Calculated properties

Task: estimate the TASK on r2SCAN geometries result for cubic BN (F-43m) with Ge on 3.12% of the N sites (2.7×10²¹ cm⁻³) (periodic array of neutral dopants, at the undoped r2SCAN lattice, site symmetry 3m, no spin-orbit coupling) (remark: not checked against measurements; another form is close in energy, and other methods may prefer it).
Answer: computed second-lowest minority-spin in-gap impurity band, mean energy above the VBM 3.19 eV, computed second-lowest minority-spin in-gap impurity band bottom relative to the VBM 2.89 eV, computed second-lowest minority-spin in-gap impurity band, top above E_VBM 3.48 eV, filled fraction of the second-lowest in-gap impurity band (minority spin) 0.0 %, Ge site projection of the second-lowest impurity band in the minority-spin gap 37 % and percentage of the second-lowest-energy minority-spin dopant-induced gap band residing on atoms next to germanium 27 %

Task: estimate the r2SCAN meta-GGA result for a V_N–H complex near the SiO2/GaN(1-100) interface (GaN side of interface 1, d = 0.5 Å) (remark: one site in one model; includes a wider rearrangement of the stack; its depth differs with its charge; not checked against measurements).
Answer: dissociation energy for release of a free H atom, defect charge q = +2 in both initial and final states 3.12 eV, dissociation energy for release of a free H atom, defect charge q = +1 in both initial and final states 2.22 eV and energy cost of removing the bound H as a free atom with EF at mid-gap of GaN 2.76 eV

Q: What does DFT (PBEsol) give for the band of the Si-O stretch of O bonded to three Hf and Si (one mode per cell) at the reacting site after the step O-H* + SiCl4 → O-SiCl3* + HCl on hydroxylated (-111)-oriented monoclinic HfO2 surface with 2.3 × 10¹⁴ terminal and 2.3 × 10¹⁴ bridging OH per cm² (computational cell 1.3 nm² in area) (remark: not checked against measurements; the product may have lower forms; rough, from few k-points)?
A: The total in-plane IR intensity per cell (both components added) is 140 km/mol.

Task: estimate the r2SCAN on HSE06 geometries result for Cl on O's site next to La on Zr's site in monoclinic ZrO2 in P21/c (charge +1, spin 1/2, on the O site with 3 Zr at a mean 2.09 Å, about C1 symmetry, nucleus: O with 3 Zr at 2.03 to 2.18 Å, 2.65 Å from the atom with the most spin) (remark: this charge is never the stable one; in a test radical the isotropic part was over 25% off the all-electron value).
Answer: isotropic hyperfine parameter a for ¹⁷O -10.7 MHz and anisotropic ¹⁷O hyperfine coupling constant b (A∥ = a + 2b) -9.59 MHz

Task: estimate the CCSD(T)//ωB97X-D3(BJ) result for Zr(CH3O)2Cl2 + CH3OH → Zr(CH3O)3Cl + HCl (gas-phase protonolysis) (remark: the same calculation in ωB97M-V missed its lab check on transition metals' reaction enthalpies).
Answer: enthalpy of reaction at 298 K 20.4 kJ mol⁻¹

Q: What does PBEsol at r2SCAN's lattice give for a nearest-neighbor Ga_Al–Si_Al pair in theta-Al2O3 (charge +1, C1 symmetry, atom: the defect's Si, with 4 O as neighbours)?
A: The Einstein frequency along the stiffest axis (all other atoms fixed) is 665 1/cm.

Q: What does r2SCAN meta-GGA give for Co on the Al site at the coincidence interface between NiAl(110) and O-terminated α-quartz SiO2(0001) (one solute atom per 1.74 nm², with SiO2 strained 2.9% and 0.8% to fit a 15:8 surface-cell match at 30° rotation) (remark: not checked against measurements; an idealized interface, with no sites tried inside the SiO2; the partner has distorted)?
A: The impurity segregation energy at the most favourable site with respect to a substitutional lattice site in bulk NiAl (negative = exothermic) is -0.21 eV.

Q: What does HSE06 hybrid DFT give for a nearest-neighbor Ge_Si–S_O pair in alpha-quartz SiO2 (charge +1, spin 1/2, about C1 symmetry, nucleus: O with 2 Si at 1.62 Å, 3.31 Å from the atom with the most spin)?
A: The isotropic hyperfine parameter a for ¹⁷O is -5.05 MHz, the anisotropic ¹⁷O hyperfine coupling constant b (A∥ = a + 2b) is -2.02 MHz, the quadrupolar coupling constant χ of oxygen-17 is -5.27 MHz, the η is 0.38, the Voronoi atomic spin population ρ is 0.014 electrons and the Ns↑ − Ns↓ in the atom's PAW sphere is 0.001 electrons.

Task: estimate the optB88-vdW//rev-vdW-DF2 result for *N2O → *NO + *N on Ir(111) predosed with oxygen to 9.7 atoms nm⁻² (slab area 1.03 × 10⁻¹⁴ cm² per cell) (remark: the same calculation in rev-vdW-DF2 missed its lab check on clean surfaces' barriers; the layer rearranges into a higher form than its reference, and a lower one may exist; the search may have missed a lower arrangement of the layer).
Answer: forward barrier Ea,fwd, referenced to the adsorbed reactant 1.49 eV, Ea,rev (from separately adsorbed products) 0.70 eV and apparent activation energy relative to the gas-phase reactant 1.19 eV

Q: What does r2SCAN meta-GGA give for Mg migration by the vacancy mechanism in MoP in P-6m2 (on Mo's site, paired with a vacancy of Mo) (remark: a structure wasn't relaxed in its final electronic state)?
A: The Bader charge of Mg in the lowest-energy configuration is 1.66 e, the local magnetic moment on Mg in the most stable configuration is 0 Bohr magnetons, the relaxation volume Ω_rel of the lowest-energy state is 3.2 Å³, the minimum Mg-P distance in the ground state is 2.54 Å and the minimum Mg-Mo distance in the ground state is 3.16 Å.

Q: What does DD-r2SCAN + one-dimensional multiphonon theory with HSE06 coupling give for a Fe_Zn center in wurtzite ZnO in No. 186 (net magnetization 5 μB (q = +1), 4 μB (q = 0)) (remark: other routes probably dominate; such values missed their lab check badly, and real capture can be far faster)?
A: The electron trapping cross-section at 300 K, direct multiphonon mechanism, trap charge +1 before capture is 3.1e-18 cm².

Q: What does ωB97M-V/SMD//B3LYP-D4 give for the oxidation of the In–Sb bond in the InSb cluster model In(OH)2(H2O)-SbH2 by Br2 in aqueous solution (stepwise oxidation mechanism, 3 additional explicit waters, etchant concentration 1 mol/L) (remark: this method missed its lab check; includes the metal's uptake of water; the metal may hold too few waters)?
A: The G(INT1) − G(separated reactants), intact bond, split oxidant, metal with no new group other than water, 25 °C is -180.6 kJ mol⁻¹, the Gibbs energy of the second intermediate relative to the separated reactants, with the bond intact and no new group other than water on the metal after the oxidant has split, 25 °C is -201.6 kJ mol⁻¹, the free energy of the third transition state (In-Sb bond breaking) with respect to the isolated reactants at 25 °C is -173.1 kJ mol⁻¹ and the G(product complex) − G(separated reactants) at 25 °C is -284.6 kJ mol⁻¹.

Q: What does HSE06-D3(BJ)//r2SCAN+rVV10 give for the reaction GeH4(g) → GeH3* + H* (dissociative adsorption) at two neighbouring atoms of a step's edge (bare C and bare C) on 4H-SiC(0001) with single-bilayer steps and hydrogen passivation everywhere but the reaction site (slab model with a 2.62 nm² lateral cell) (remark: not checked against measurements)?
A: The adsorption energy before reaction, E(adsorbed) − E(separated) is -0.33 eV and the reaction energy ΔE, separated reactants → product is -4.02 eV.

Q: What does r2SCAN with HSE06 band edges give for a Pd_Al center in ordered Ga0.25Al0.75P in No. 215 (ordered phase of the alloy) (remark: less sure for a partly filled d or f shell; a charge may not be stable)?
A: The E(+2/+1) - E_VBM is 0.12 eV and the E_CBM - E(+2/+1) is 2.19 eV.

Q: What does harmonic transition-state theory on optB88-vdW//rev-vdW-DF2 give for the reaction MoO(acac)2* → Mo(acac)2* + O* on Mo(111) (acac: acetylacetonate) (remark: the same calculation in rev-vdW-DF2 missed its lab check on barriers)?
A: The log10 of the forward rate constant in s⁻¹ at 200 °C is 5.6, the log10 of the forward rate constant in s⁻¹ at 300 °C is 6.8, the log10 of the forward rate constant in s⁻¹ at 400 °C is 7.7 and the log10 of the reverse rate constant in s⁻¹ at 300 °C, per site at unit coverages is 6.7.

Task: estimate the HSE06 (partly with r2SCAN force constants) + T-matrix and Boltzmann transport result for a Zn_i center in beta-Ga2O3 in No. 12 (charge state +2, free-carrier scattering neglected, defect concentration 1 × 10²⁰ cm⁻³, directionally averaged) (remark: the same calculation in r2SCAN missed its lab check on dopants that give free carriers; the defect's scattering is probably a little low; probably a little high, from the phonon mesh).
Answer: suppression of the phonon thermal conductivity at 300 K 27 % and increase in thermal resistivity at 300 K 23 m K/kW